compound; system; functional; remark; result
Zn + Cd system (two neutral atoms in free space); lowest potential curve found, separated-atom asymptote set to zero; scalar-relativistic LDA; not checked against measurements; "pair potential V(r) at r = 1.4 Å 27.40 eV; pair potential V(r) at r = 1.5 Å 17.78 eV; pair potential V(r) at r = 1.6 Å 11.58 eV; pair potential V(r) at r = 1.8 Å 4.882 eV; pair potential V(r) at r = 2 Å 1.961 eV; pair potential V(r) at r = 2.2 Å 0.672 eV"
SiF3N(CH3)2(a) → N(CH3)2(a) + SiF3(a) at the Si-terminated Mo3Si(110) surface; -; r2SCAN+rVV10//rev-vdW-DF2; not checked against measurements; ΔrE for separately adsorbed species -0.29 eV
amorphous In-Zn mixed oxide with a molar In-to-Zn ratio of 1:3; O atom (bonded to 4 Zn at 1.95 to 2.10 Å), non-defective cell, melt-quench realization 4; LAK on r2SCAN geometries; "such values missed their lab check; a learned potential made the glass"; ¹⁷O QCC (C_Q) 1.40 MHz
activated complex in the gas-phase protolytic reaction between Ti(CH3)Cl3 and HCl that yields TiCl4 and CH4; via the spin-singlet route; ωB97X-D3(BJ); -; "r(Ti–C) for the bond being broken 2.17 Å; Ti-C Mayer bond order (breaking bond) 0.91; r(H–Cl) for the bond being broken 1.42 Å; H-Cl Mayer bond order (breaking bond) 0.63; interatomic distance R(Ti-Cl) of the incipient bond 2.61 Å; forming-bond Ti-Cl Mayer BO 0.51"
a-In–Ga–Zn–O with cation ratio In:Ga:Zn = 4:2:3; O atom (bonded to 2 In, 1 Ga and 1 Zn at 2.00 to 2.23 Å), non-defective cell, melt-quench realization 2; r2SCAN with semicore states; "such values missed their lab check; a learned potential made the glass; the sign means little, as η is near 1"; ¹⁷O QCC (C_Q) -2.17 MHz
Rh(CH2CHCH2)(CO)* → Rh(CO)* + CH2CHCH2* on Al/Rh-terminated RhAl(110); -; RPBE//rev-vdW-DF2; this method puts whole depositions too far uphill; ΔrE for separately adsorbed species 0.53 eV
reaction IrCp(CO)2* + O* → Ir(CO)2* + cyclo[CH(O)CHCHCHCH]* on Ir(111); -; r2SCAN+rVV10//rev-vdW-DF2; this method puts whole depositions too far uphill; ΔrE for separately adsorbed species 0.27 eV
MoO2(C2H5)I* fragmentation step giving MoO2I* + C2H5* on an Mo(110) slab; -; harmonic transition-state theory on optB88-vdW//rev-vdW-DF2; "the same calculation in rev-vdW-DF2 missed its lab check on barriers; a bond is so stretched that an adsorbate may be little more than its pieces"; 300 °C reverse rate constant per site at unit coverages, log10(k/s⁻¹) 5.3
bond-cleaving attack of HF, accompanied by H3PO4, on the Si–N bond of the Si3N4 cluster model Si(NH2)3-NHSiH3 in water; microsolvated by 3 additional H2O, c(preassociated etchant) = 1 mol/L, associative path; ωB97M-V/SMD//B3LYP-D4; this method missed its lab check; "ΔE_elec of hydrogen-transfer TS4 relative to infinitely separated reactants -182.0 kJ/mol; electronic energy of the adduct formed as the fourth intermediate, taking the reactants at infinite separation as zero -225.0 kJ/mol; electronic energy of the fifth transition state relative to the separated reactants (H transfer) -202.9 kJ/mol; ΔE_elec(separated reactants → adduct IM5) -224.0 kJ/mol; electronic energy of the sixth transition state relative to the separated reactants (Si-N breaks) -170.0 kJ/mol; electronic energy of the post-reactive complex measured from the reactants at infinite separation -211.2 kJ/mol"
monoclinic zirconium dioxide; Ti dopant on a Zr site, charge -2, spin 1, about C1 symmetry, nucleus: O with 3 Zr at 2.12 to 2.18 Å and 1 Ti at 2.35 Å, 2.35 Å from the atom with the most spin; r2SCAN on HSE06 geometries; in a test radical the isotropic part was over 25% off the all-electron value; "isotropic ¹⁷O HFCC -0.65 MHz; anisotropic ¹⁷O hyperfine coupling constant b (A∥ = a + 2b) 0.80 MHz"
vacuum-separated HfO2 (111) slab containing 2 cation layers and constructed from the monoclinic structure (space group P21/c); O → 2 F substitution, 4 per 49 Å² on each side; r2SCAN+rVV10; "not checked against measurements; it may have no barrier to the lower form; only metastable"; average bond length in cation layer 1 from the surface (averaged over both surfaces) 2.074 Å
a-In–Ga–Zn–O with cation ratio In:Ga:Zn = 3:1:1; O atom (neighbours Ga at 1.84 Å (which has 4 O), In at 2.08 Å (5 O), In at 2.16 Å (6 O)), no defects, quench #4, broadening = 1 eV, energy calibrated to expt. ZnO peak; r2SCAN with a full core hole; "not checked against measurements; a learned potential made the glass"; "O K-edge absorption intensity at the top of peak 1 of 2 (as a cross section) 0.94 Mb; σ_peak (O K-edge, 2nd of 2 peaks) 0.78 Mb"